DFT results

the gas-phase dissociation AlMe2(NSi2H6) → AlMe(NSi2H6) + CH3
functional: CCSD(T)//ωB97X-D3(BJ)
remark: not checked against measurements
bond dissociation energy at 0 K: 3.56 eV

the gas-phase dissociation nPrCHO → nPr + HCO, parent molecule: butanal
functional: PBE0-D3(BJ)//ωB97X-D3(BJ)
remark: not checked against measurements
bond dissociation energy at 0 K: 3.47 eV

gas-phase dissociation NHEt → MeCH=NH + H, parent molecule: ethylaminyl radical
functional: CCSD(T)//ωB97X-D3(BJ)
remark: not checked against measurements
bond dissociation energy at 0 K: 1.09 eV

the gas-phase dissociation SiMe2(NH2)2 → SiMe2(NH2) + NH2
functional: CCSD(T)//ωB97X-D3(BJ)
remark: not checked against measurements
bond dissociation energy at 0 K: 4.69 eV